{"formula": "TaMoS4", "sg": "P-6m2", "case": "neutral Mo vacancy, 24-atom cell", "xc": "SCAN", "average DOS within approximately ±0.4 eV of the Fermi level [states/eV per atom]": 0.655}
{"formula": "(001)-oriented orthorhombic niobium molybdenum silicide NbMoSi surface", "sg": "Pnma", "case": "12.0 Å thick film", "xc": "SCAN+rVV10", "work function φ [eV]": 4.57}
{"formula": "trigonal GeSeTe", "sg": "P3m1", "case": "isolated sheet, layer count 3", "xc": "rMS-RPBEl", "remark": "doubtful", "work function φ [eV]": 5.03}
{"formula": "delafossite YCuO2", "sg": "R-3m", "case": "Pb substituting for Y, 1 in 7", "xc": "GGA-PBEsol", "ΔE_sub [eV]": 7.01}
{"formula": "tetragonal barium copper oxide BaCuO2", "sg": "P4/mmm", "xc": "HSE", "average DOS within approximately ±0.4 eV of the Fermi level [states/eV per atom]": 0.144}
{"formula": "orthorhombic scandium indium telluride ScInTe3", "sg": "Cmc21", "case": "isolated sheet, number of layers: 1", "xc": "rVV10", "formation energy from the elements [eV atom⁻¹]": -0.64}
{"formula": "Zr8Ga3Co", "sg": "P422", "xc": "r²SCAN+rVV10", "formation energy from the elements [eV atom⁻¹]": -0.42}
{"formula": "Hf5TiN6", "sg": "R32", "case": "neutral Hf vacancy (site 2 of 2), 48-atom cell", "xc": "vdW-DF2", "average DOS within approximately ±0.4 eV of the Fermi level [states/eV per atom]": 0.298}
{"formula": "L12 Pd3Sn", "sg": "Pm-3m", "case": "Ni substituting for Pd, 4.17% Ni", "xc": "GGA-PBEsol", "remark": "doubtful: the moment doesn't fit the electron count, so bands are partly filled on this k-mesh", "net spin magnetic moment per cell [μ_B]": 0.572, "largest single-site spin moment (m_max) [μ_B]": 0.177}
{"formula": "indium hafnium oxide In2HfO5", "case": "(001) surface slab, thickness t ≈ 11 Å (ordered-cell indices), V substitution at the outermost In sites", "xc": "vdW-DF", "ionisation energy [eV]": 3.95}
{"formula": "monoclinic TiIrAu intermetallic", "sg": "C2/m", "xc": "r²SCAN+SOC", "average DOS within approximately ±0.2 eV of the Fermi level [states/eV per atom]": 0.546}
{"formula": "monoclinic CdIn4Sb4S", "sg": "Cm", "case": "substitutional tellurium on the antimony site (TeSb) (site 4 of 4), sublattice concentration 1/12", "xc": "DFT-LDA", "remark": "doubtful: it includes the strain energy of another functional's geometry", "ΔE_sub [eV]": -0.01}
{"formula": "La4Ga2Al", "sg": "R-3m", "xc": "GGA-PBEsol", "lowest optical-branch frequency at the BZ center (negative for an imaginary mode) [cm-1]": 50.73}
{"formula": "monoclinic Mg8RhAu3 intermetallic", "sg": "C2/m", "xc": "r²SCAN", "mean separation ⟨d⟩ between rhodium and its 8 closest neighbors [Å]": 2.732, "mean separation ⟨d⟩ between gold and its 8 closest neighbors [Å]": 2.798}
{"formula": "NbMnCoGa", "case": "(110) film, about 10 Å thick", "xc": "optB86b-vdW", "average DOS within approximately ±0.2 eV of the Fermi level [states/eV per atom]": 0.667, "near-E_F spin polarization [%]": -26.66, "largest single-site spin moment (m_max) [μ_B]": 3.012}
{"formula": "orthorhombic RuBiPb intermetallic", "sg": "Fdd2", "xc": "GGA-PBEsol", "remark": "doubtful: the cell and its end members may not have kept one structure", "mixing enthalpy with respect to Pnnm RuBi2 and Pnnm RuPb2 [meV/atom]": 48.00}